DFT results

Within GGA-PBEsol, the (100) surface of Zn5S4Te [I-4] (13.0 Å film) is found to have an EA of 4.1 eV.

Within HISS, a K4InBr5(001) slab [#87] (6.5 Å thick film) is found to have an EA of 1.1 eV.

Within HISS+SOC, a GaAl4As2Sb3(010) slab [#8] (8.4 Å thick film) is found to have an EA of 4.0 eV.

Within r²SCAN, a sheet of Al2Se5 [C2/m] (4 layers) is found to have an EA of 3.9 eV.

a CuAsO4(110) slab [#109] (9.0 Å thick film) was studied in r2SCAN+D3(BJ), where its EA equals 7.6 eV.

Within GGA-PBEsol, a BaCuAs(110) slab [#109] (6.2 Å thick film) is found to have an EA of 2.5 eV.

Within GGA-PBEsol, the (100) surface of BeHgS2 [Pmn21] (3.7 Å film) is found to have an EA of 3.9 eV.

A 2D sheet of In2S3 [#36] (2 ML) was studied in HSEsol, where its EA equals 4.8 eV.

Within DFT-LDA, a CuGe3As4(110) slab [#31] (10.4 Å thick film) is found to have an EA of 4.6 eV.

The (11-20) surface of ZnMoN2 [P63mc] (4.3 Å film) was studied in HSE, where its EA equals 4.4 eV.

Within PBEsol+SOC, the (11-20) surface of GdZnPO [R-3m] (3.9 Å film) is found to have an EA of 3.2 eV.

The (101) surface of BaGd2PdO5 [P4/mbm] (4.4 Å film) was studied in HSE, where its EA equals 2.3 eV.

Within r²SCAN, a (010)-oriented film of CaPb2Te3 (approximately 10 Å thick, with Ba on the outermost Ca sites) is found to have an EA of 3.0 eV.

a CdGePAs(010) slab [#9] (16.5 Å thick film) was studied in HSEsol, where its EA equals 4.2 eV.

a pseudobrookite-type Sc2TiO5(001) slab (10.0 Å thick film) was studied in HSE, where its EA equals 3.1 eV.

Within r²SCAN, an In2Ga2As3Sb(010) slab [#8] (6.3 Å thick film) is found to have an EA of 4.6 eV.